Computed values

Formula, Functional, Remark, Exchange rate per path with a surface atom at 25 °C [s⁻¹], Exchange rate per path with a surface atom at 100 °C [s⁻¹], Exchange rate per path with a surface atom at 250 °C [s⁻¹], Exchange rate per path with a surface atom at 400 °C [s⁻¹]
single adsorbed nickel atom on a pseudomorphic nickel double layer supported on Cu(100), transition-state theory on RPBE with PBEsol's prefactor, "not checked against measurements; the added element's arrangement is assumed; the prefactor is assumed, and may be tenfold off", 17, 3200, 1.2e+06, 3.4e+07
single Mo adatom on W(110) with Au in a quarter of its top layer, transition-state theory on PBEsol with r2SCAN+rVV10's prefactor, "not checked against measurements; the added element's arrangement is assumed; the prefactor is assumed, and may be tenfold off", 0.00013, 0.29, 1900, 240000
isolated Mo adatom on 1 ML pseudomorphic Pd/Mo(110), transition-state theory on r2SCAN+rVV10, "not checked against measurements; functionals disagree on its spin; the added element's arrangement is assumed; the prefactor is assumed, and may be tenfold off", 0.45, 160, 140000, 5.7e+06